First-principles data

Calculations on the reaction Ru(cymene)(chd) → C16H21Ru* + H* (by C-H scission; Ru(cymene)(chd) = (1,3-cyclohexadiene)(p-cymene)ruthenium) at a full inhibitor layer of aniline (bound by aniline → C6H6N* + ½ H2; 1.9 per nm²) on clean Ru(0001) (1.57 nm² supercell, gas pressure 10 Pa) with transition-state theory on optB88-vdW//r2SCAN+rVV10 (remark: not checked against measurements; assumes that the H is carried off; with estimated vibrations) yield a log10 of the net turnover frequency in s⁻¹ at 150 °C, neglecting competing reactions of 2.8, a log10 of the net turnover frequency in s⁻¹ at 250 °C, neglecting competing reactions of 1.8 and a log10 of the net turnover frequency in s⁻¹ at 350 °C, neglecting competing reactions of 1.1.

Calculations on the reaction N-H* + Ru(EtCp)2 → N-Ru(EtCp)* + EtCpH (Ru(EtCp)2 = bis(ethylcyclopentadienyl)ruthenium) at a full inhibitor layer of butanoic acid (bound by nPrCOOH + NH2* → C4H7O2* + NH3; 4.3 per nm²) on amorphous Si3N4 with surface densities of 4.3 NH2 and 4.3 NH per nm² (1.16 nm² supercell, gas pressure 10 Pa) with transition-state theory on r2SCAN+rVV10 (remark: not checked against measurements; from a constrained structure, not a true saddle; its edge-sharing tetrahedra may be unusually reactive; one patch of a glass that a learned potential made; the final products' energy is unknown; the slab has a lower form; with estimated vibrations) yield a log10 of the net turnover frequency in s⁻¹ at 150 °C, neglecting competing reactions of -65.5, a log10 of the net turnover frequency in s⁻¹ at 250 °C, neglecting competing reactions of -53.2 and a log10 of the net turnover frequency in s⁻¹ at 350 °C, neglecting competing reactions of -44.9.

Calculations on the reaction C2H5O* + H2O → EtOH + OH* at a full inhibitor layer of ethanol (bound by EtOH → C2H5O* + ½ H2; 4.7 per nm²) on bare Cu(111) (1.48 nm² cell, gas at 10 Pa) with transition-state theory on rev-vdW-DF2//r2SCAN+rVV10 (remark: r2SCAN+rVV10 missed its lab check on layers' densities and losses; includes a rearrangement of the surface) yield a log10 of the net turnover frequency in s⁻¹ at 150 °C, neglecting competing reactions of 1.3, a log10 of the net turnover frequency in s⁻¹ at 250 °C, neglecting competing reactions of 2.0, a log10 of the net turnover frequency in s⁻¹ at 350 °C, neglecting competing reactions of 2.1 and a log10 of the net turnover frequency in s⁻¹ at 450 °C, neglecting competing reactions of 2.1.

Calculations on the reaction MoCl5 → MoCl5* (between the inhibitors) at a full inhibitor layer of benzotriazole (bound by benzotriazole → C6H4N3* + ½ H2; 5.0 per nm²), less one molecule per cell, on bare TiN(100) (1.78 nm² cell, gas at 10 Pa) with transition-state theory on rev-vdW-DF2//r2SCAN+rVV10 (remark: not checked against measurements; from a constrained structure, not a true saddle; its electronic state is in doubt; the adsorbed precursor is ionized, so this holds only at about one per cell; the product can fall back, so it assumes a further step that takes 1 s; the top may be a constrained point on the way into the layer; with estimated vibrations) yield a log10 of the net turnover frequency in s⁻¹ at 250 °C, neglecting competing reactions of -9.7, a log10 of the net turnover frequency in s⁻¹ at 400 °C, neglecting competing reactions of -9.8 and a log10 of the net turnover frequency in s⁻¹ at 550 °C, neglecting competing reactions of -10.7.

Calculations on the reaction Ru(tmm)(CO)3 → Ru(tmm)(CO)2* + CO (Ru(tmm)(CO)3 = tricarbonyl(trimethylenemethane)ruthenium) at a full inhibitor layer of acetic acid (bound by AcOH + OH* → C2H3O2* + H2O; 3.9 per nm²), less one molecule per cell, on amorphous Ta2O5 surface with an OH density of 4.7 nm⁻² (1.27 nm² supercell, gas pressure 10 Pa) with transition-state theory on ωB97M-V//r2SCAN+rVV10 (remark: not checked against measurements; from a constrained structure, not a true saddle; one patch of a glass that a learned potential made; other bonds change too; the slab has a lower form; with estimated vibrations) yield a log10 of the net turnover frequency in s⁻¹ at 150 °C, neglecting competing reactions of -9.4, a log10 of the net turnover frequency in s⁻¹ at 250 °C, neglecting competing reactions of -7.6 and a log10 of the net turnover frequency in s⁻¹ at 350 °C, neglecting competing reactions of -6.5.

With transition-state theory on rev-vdW-DF2//r2SCAN+rVV10, we obtain for the reaction MoCl5 → MoCl4* + Cl* at a full inhibitor layer of N,N-dimethylaniline (bound by PhNMe2 → C8H10N* + ½ H2; 2.0 per nm²), less one molecule per cell, on clean Mo(110) (1.54 nm² supercell, gas pressure 10 Pa) (remark: not checked against measurements; an upper limit; other bonds change too; with estimated vibrations) a log10 of the net turnover frequency in s⁻¹ at 250 °C, neglecting competing reactions of 4.1, a log10 of the net turnover frequency in s⁻¹ at 400 °C, neglecting competing reactions of 4.1 and a log10 of the net turnover frequency in s⁻¹ at 550 °C, neglecting competing reactions of 4.0.

With transition-state theory on ωB97M-V//r2SCAN+rVV10, we obtain for the reaction [CO2]H* + RuO4 → [CO2]ORuO2(OH)* at a full inhibitor layer of HCOOH (bound by HCOOH + OH* → CHO2* + H2O; 1.4 per nm²) on methylated a-SiO2 representing SiOCH, with surface densities of 2.8 nm⁻² for Si-CH3 and 1.4 nm⁻² for OH (1.45 nm² supercell, gas pressure 10 Pa) (remark: not checked against measurements; one patch of a glass that a learned potential made; the slab may have a lower form; with estimated vibrations) a log10 of the net turnover frequency in s⁻¹ at 150 °C, neglecting competing reactions of -6.8, a log10 of the net turnover frequency in s⁻¹ at 250 °C, neglecting competing reactions of -5.5 and a log10 of the net turnover frequency in s⁻¹ at 350 °C, neglecting competing reactions of -4.5.

With transition-state theory on optB88-vdW//r2SCAN+rVV10, we obtain for the reaction MoO2Cl2 → MoO2Cl* + Cl* at a full inhibitor layer of butanethiol (bound by BuSH → C4H9S* + H*; 0.8 per nm²) on bare amorphous HfO2 (1.19 nm² cell, gas at 10 Pa) (remark: not checked against measurements; an unconfirmed saddle; one patch of a glass that a learned potential made; the product can fall back, so it assumes a further step that takes 1 s; with estimated vibrations) a log10 of the net turnover frequency in s⁻¹ at 250 °C, neglecting competing reactions of 1.0, a log10 of the net turnover frequency in s⁻¹ at 400 °C, neglecting competing reactions of 1.1 and a log10 of the net turnover frequency in s⁻¹ at 550 °C, neglecting competing reactions of 0.2.